Computed values

Within rev-vdW-DF2, a free-standing 2D crystal of NiPO3 [C2/m] (layer count 2) (remark: not the ground state) is found to have a total magnetic moment per atom of 0.40 μB/atom.